the study of a defect (r²SCAN, against HSE06's band edges) run on hexagonal Hf₂N₂S (space group No. 194), Sc-for-Hf substitution (Sc_Hf) finished: defect formation energy E_f (EF at midgap, most favorable chemical potentials) = 0.67 eV
the study of a defect (r²SCAN, against HSE06's band edges) run on monoclinic HfO(SO₄) (space group No. 15), H in an interstitial position (Hᵢ) finished: defect formation energy E_f (EF at midgap, most favorable chemical potentials) = -0.09 eV
the study of a defect (r²SCAN, against HSE06's band edges) run on orthorhombic KGaH₂ (space group No. 62), interstitial H (Hᵢ) finished: defect formation energy E_f (EF at midgap, most favorable chemical potentials) = 1.34 eV
the study of a defect (r²SCAN+rVV10, against HSE06's band edges) run on rhombohedral Ca₆WH₁₂ (space group No. 148), interstitial H (Hᵢ) finished: defect formation energy E_f (EF at midgap, most favorable chemical potentials) = -0.49 eV
the study of a defect (r²SCAN, against HSE06's band edges) run on orthorhombic Cu₃PS₄ (space group No. 31), H in an interstitial position (Hᵢ) finished: defect formation energy E_f (EF at midgap, most favorable chemical potentials) = 1.88 eV
the study of a defect (r²SCAN, against HSE06's band edges) run on monoclinic Rb₂U₂O₇ (space group No. 14), N-for-O substitution (N_O) finished: defect formation energy E_f (EF at midgap, most favorable chemical potentials) = 3.89 eV
the study of a defect (r²SCAN, against HSE06's band edges) run on cubic AlH₃ (space group No. 227), Be-for-Al substitution (Be_Al) finished: defect formation energy E_f (EF at midgap, most favorable chemical potentials) = 1.64 eV
the study of a defect (r²SCAN+rVV10, against HSE06's band edges, with one trapped carrier's self-interaction removed) run on B2 TlCl, S-for-Cl substitution (S_Cl) finished: defect formation energy E_f (EF at midgap, most favorable chemical potentials) = 0.49 eV
the study of a defect (r²SCAN, against HSE06's band edges, with one trapped carrier's self-interaction removed) run on trigonal Li₂MgO₂ (space group No. 164), Li-on-Mg antisite (Li_Mg) finished: defect formation energy E_f (EF at midgap, most favorable chemical potentials) = -0.98 eV
the study of a defect (r²SCAN+rVV10, against HSE06's band edges) run on PbHfSe3 (space group Pnma), interstitial H finished: defect formation energy E_f (EF at midgap, most favorable chemical potentials) = 1.40 eV
the study of a defect (r²SCAN+rVV10, against HSE06's band edges) run on orthorhombic Cs₂PdAs₂ (space group No. 63), H in an interstitial position (Hᵢ) finished: defect formation energy E_f (EF at midgap, most favorable chemical potentials) = 1.26 eV
the study of a defect (r²SCAN+rVV10, against HSE06's band edges) run on trigonal Cs₂TeF₆ (space group No. 159), H in an interstitial position (Hᵢ) finished: defect formation energy E_f (EF at midgap, most favorable chemical potentials) = 0.75 eV